First-principles data

At the DFT (LDA) level, cubic CoMo$_3$ (Pm-3n) (remark: doubtful: it includes the strain energy of another functional's geometry) shows a formation energy of 0.0 eV/atom.
At the DFT-r2SCAN level, rhombohedral Co$_4$GeHgMn$_2$ (R-3m) (remark: doubtful: it includes the strain energy of another functional's geometry) shows a formation energy of 0.0 eV/atom.
According to DFT-PBEsol, trigonal AlGaInSb$_3$ (P3m1) has a formation energy of -0.1 eV/atom.
According to PET-MAD-S 1.6 (machine-learned potential), hexagonal CdCuFP (P-6m2) has a formation energy of -0.7 eV/atom.
At the DFT-PBE level, orthorhombic B$_2$Fe$_2$MnPt (Cmm2) (remark: doubtful: it includes the strain energy of another functional's geometry) shows a formation energy of -0.1 eV/atom.
At the DFT-r2SCAN level, orthorhombic CdLa$_2$Pb (Amm2) (remark: doubtful: it includes the strain energy of another functional's geometry) shows a formation energy of -0.6 eV/atom.
According to DFT-r2SCAN, CrSBr (Pmmn) (remark: doubtful: it includes the strain energy of another functional's geometry) has a formation energy of -1.1 eV/atom.
At the DFT-PBE level, tetragonal NbO$_4$Sb (P-4m2) shows a formation energy of -1.7 eV/atom.
According to DFT (LDA), orthorhombic LiNiP (Pnma) has a formation energy of -0.7 eV/atom.
According to DFT-r2SCAN, rhombohedral C$_2$N$_3$Ti$_4$V (R3m) has a formation energy of -1.5 eV/atom.
According to DFT-r2SCAN, tetragonal scandium orthotantalate (P-4m2) (remark: doubtful: it includes the strain energy of another functional's geometry) has a formation energy of -3.4 eV/atom.
At the PET-OMAD-S (machine-learned potential) level, hexagonal AsCaLi (P-62m) shows a formation energy of -1.1 eV/atom.
According to DFT (LDA), Ga2NP (P3m1) has a formation energy of -0.3 eV/atom.
According to r2SCAN+rVV10, monoclinic Au$_5$In$_3$O$_4$ (C2/m) (remark: doubtful: it includes the strain energy of another functional's geometry) has a formation energy of -0.2 eV/atom.
According to DFT-PBE, AgGaO2 (Cmmm) has a formation energy of -1.1 eV/atom.
According to PET-OMat-S (machine-learned potential), rhombohedral HfN$_8$Si$_5$ (R-3m) has a formation energy of -0.9 eV/atom.
At the rev-vdW-DF2 level, cubic germanium(II) telluride shows a formation energy of -0.1 eV/atom. Experiment gives GeTe (R3m) a formation enthalpy of -0.169 eV/atom (298 K).
According to PBE+D3, rhombohedral As$_2$SeTe$_2$ (R3m) (remark: doubtful: it includes the strain energy of another functional's geometry) has a formation energy of -0.1 eV/atom.
According to DFT-r2SCAN, Mn2GaAlPb2 (P4mm) has a formation energy of 0.0 eV/atom.
At the PET-OMAD-S+D3(BJ) (machine-learned potential) level, hexagonal Be$_2$ClN$_2$Y (P-6m2) shows a formation energy of -1.2 eV/atom.
At the vdW-DF-cx level, AlBN2 (P-6m2) shows a formation energy of -0.6 eV/atom.
According to PBE+U, monoclinic AgF$_4$OV (P2$_1$/c) has a formation energy of -2.4 eV/atom.
According to DFT-r2SCAN, Sr2HfSnO6 (Fm-3m) has a formation energy of -3.1 eV/atom.
According to DFT-PBEsol, tetragonal AlLa$_2$MnS$_6$ (P4/mmm) has a formation energy of -1.4 eV/atom.